gaseous PbH was studied in PBE0-D3(BJ) (remark: spin-orbit coupling is treated only roughly), where its μ equals 1.05 D, its HOMO eigenvalue equals -4.74 eV, its calculated frontier orbital energy gap equals 1.78 eV, its E_ZPE equals 9.6 kJ mol⁻¹, its standard-state entropy at 298 K equals 221 J/(mol K) and its strongest infrared absorption peak, harmonic wavenumber equals 1610 cm^-1. gaseous Rh(SiH2Cl)(acac)Cl (acac: acetylacetonate) was studied in ωB97X-D3(BJ), where its molecular dipole moment equals 6.02 D. Within ωB97X-D3(BJ), gaseous NiCl2 is found to have a molecular dipole moment of 0.01 D. gaseous Hf(MeCp)Cl3 was studied in PBE0-D3(BJ), where its μ equals 4.35 D, its HOMO eigenvalue equals -7.67 eV, its calculated frontier orbital energy gap equals 6.08 eV, its E_ZPE equals 304.6 kJ mol⁻¹, its standard-state entropy at 298 K equals 469 J/(mol K) and its strongest infrared absorption peak, harmonic wavenumber equals 363 cm^-1.